HgCdTe$_2$ (P3m1), neutral Cd antisite on the Te site ($\mathrm{Cd_{Te}}$) (site 6 of 6), 36-atom cell by LDA (remark: doubtful) => total magnetization of the cell 0.008 μ_B
Cs$_2$SbSnH (P$\bar{1}$), Ti on the Sb site ($\mathrm{Ti_{Sb}}$), 1 in 6 by PBE0 => calculated largest spacing between adjacent energy levels near the Fermi level 1.490 eV, calculated energy of the lowest unoccupied state relative to the highest occupied state 1.490 eV, total magnetization of the cell 3 μ_B, maximum site-projected spin moment 1.874 μ_B
RhMg$_2$Ca$_8$ (C2/m), (0 0 1) surface, 20.1 Å film by PBEsol => DOS within ~0.2 eV of E$_F$ 0.965 states/eV per atom
Ca$_3$SeC$_3$ (P$\bar{6}$m2), (11$\bar{2}$0) surface, 6.1 Å film by HSE06 => CBM depth below vacuum 2.62 eV
V6FeIr (Pm-3), neutral N interstitial, 32-atom cell, from the pure elements by PET-OMat-S (machine-learned potential) => formation energy E$_f$ -0.19 eV
Ta$_2$TiZrSi$_8$ (Pmm2), Pb on the Ti site ($\mathrm{Pb_{Ti}}$), 1 in 4 by r2SCAN+rVV10 => DOS within ~0.4 eV of E$_F$ 0.351 states/eV per atom
HgCd$_2$SSe$_2$ (I$\bar{4}$m2), (1 0 0) surface, 6.4 Å film by r2SCAN => CBM depth below vacuum 4.27 eV
SnCuZr (P$\bar{6}$m2), (11$\bar{2}$0) surface, 8.8 Å film by PBEsol => DOS within ~0.2 eV of E$_F$ 0.577 states/eV per atom